isolated Cu adatom at the A-type step (square microfacet) of Co(0001)
functional: r2SCAN+rVV10
remark: this method missed its lab check on metal adatoms
adsorption energy at the step foot, relative to the free atom (negative = bound): -3.926 eV

isolated Ni adatom at the A-type step (square microfacet) of Ru(0001)
functional: RPBE
remark: the same calculation in r2SCAN+rVV10 missed its lab check on metal adatoms
adsorption energy at the step foot, relative to the free atom (negative = bound): -4.361 eV

lone Mo adatom on stepped Pt(111) at the B step (triangular microfacet)
functional: DFT (PBEsol)
remark: the same calculation in r2SCAN+rVV10 missed its lab check on metal adatoms; the adatom is metastable, as it's lower once it enters or rearranges the surface
adsorption energy at the step foot, relative to the free atom (negative = bound): -6.514 eV

single Rh adatom at an A-type step on Rh(111) with Zn in every other edge site
functional: r2SCAN+rVV10
remark: this method missed its lab check on metal adatoms; the slab's magnetism may be an artefact; the added element's arrangement is assumed
adsorption energy at the step foot, relative to the free atom (negative = bound): -5.351 eV

lone Rh adatom on stepped Cu(111) at the B step (triangular microfacet)
functional: DFT (PBEsol)
remark: the same calculation in r2SCAN+rVV10 missed its lab check on metal adatoms; the adatom is metastable, as it's lower once it enters or rearranges the surface
adsorption energy at the step foot, relative to the free atom (negative = bound): -5.387 eV

single Ir adatom at an A-type step on Ir(111) with Ag in every other edge site
functional: RPBE
remark: the same calculation in r2SCAN+rVV10 missed its lab check on metal adatoms; the adatom is metastable, as it's lower once it enters or rearranges the surface; the added element's arrangement is assumed
adsorption energy at the step foot, relative to the free atom (negative = bound): -5.797 eV

single Ni adatom at a close-packed step on vicinal Mo(110)
functional: DFT (PBEsol)
remark: the same calculation in r2SCAN+rVV10 missed its lab check on metal adatoms
adsorption energy at the step foot, relative to the free atom (negative = bound): -5.714 eV

isolated Co adatom at the A-type step (square microfacet) of Ni(111)
functional: r2SCAN+rVV10
remark: this method missed its lab check on metal adatoms
adsorption energy at the step foot, relative to the free atom (negative = bound): -4.550 eV

isolated Cu adatom at the A-type step (square microfacet) of Al(111)
functional: RPBE
remark: the same calculation in r2SCAN+rVV10 missed its lab check on metal adatoms
adsorption energy at the step foot, relative to the free atom (negative = bound): -3.190 eV

single Rh adatom at a close-packed step on vicinal W(110)
functional: r2SCAN+rVV10
remark: this method missed its lab check on metal adatoms; the slab's magnetism may be an artefact
adsorption energy at the step foot, relative to the free atom (negative = bound): -6.506 eV